Formula, Space group, System, Theory, Electronic density of states near the Fermi level (within about 0.4 eV) [states/eV per atom]
trigonal TiHf3Se5Te3, P3m1, "substitutional Cl on the Se site (site 5 of 5), dopant: Cl, 20%", HSE06+D3(BJ), 0.312